Q: What does BLYP give for the (010) surface of Pt4NiGa (Cmmm) (11.1 Å film) (remark: doubtful: it includes the strain energy of another functional's geometry)?
A: The surface formation energy is 1.09 J/m2.

Task: estimate the r2SCAN result for the (100) surface of Ag2CuInS4 (I-4) (11.2 Å film).
Answer: surface formation energy 0.40 J/m2

Task: estimate the HSE12s result for a (11-20)-oriented FrLuSe2 surface (R-3m) (10.3-Å-thick slab) (remark: doubtful: it includes the strain energy of another functional's geometry).
Answer: surface formation energy 0.46 J/m2

Task: estimate the PBEsol result for the (001) surface of CeSb (Fm-3m) (6.3 Å film).
Answer: surface formation energy 0.68 J/m2

Task: estimate the SevenNet-0+D3(BJ) (machine-learned potential) result for a (101)-oriented C3A surface (I4/mmm) (10.8-Å-thick slab).
Answer: surface formation energy 1.23 J/m2

Q: What does SevenNet-0 (machine-learned potential) give for a (100)-oriented Na3CoO2 surface (P42/mnm) (13.9-Å-thick slab)?
A: The surface formation energy is 0.36 J/m2.

Q: What does PET-MAD-S 1.6 (machine-learned potential) give for a (100)-oriented Tl4InBr5 surface (I4/m) (15.5-Å-thick slab)?
A: The surface formation energy is 0.12 J/m2.

Q: What does WC give for a (010)-oriented Ag2CdSiS3Se surface (Cm) (7.8-Å-thick slab) (remark: doubtful: it includes the strain energy of another functional's geometry)?
A: The surface formation energy is 0.45 J/m2.

Q: What does optB86b-vdW give for a (10-10)-oriented Zr2Ge surface (P-62m) (19.2-Å-thick slab) (remark: doubtful: it includes the strain energy of another functional's geometry)?
A: The surface formation energy is 2.09 J/m2.

Task: estimate the HSE06 result for a (11-20)-oriented Hf3ZrN3 surface (R3m) (4.8-Å-thick slab) (remark: doubtful: it includes the strain energy of another functional's geometry).
Answer: surface formation energy 2.49 J/m2

Task: estimate the r2SCAN result for a (100)-oriented double perovskite Sr2IrCuO6 surface (5.3-Å-thick slab) (remark: not the ground state).
Answer: surface formation energy 1.10 J/m2

Task: estimate the r2SCAN result for a (100)-oriented ScB4 surface (P4/mbm) (13.8-Å-thick slab).
Answer: surface formation energy 2.56 J/m2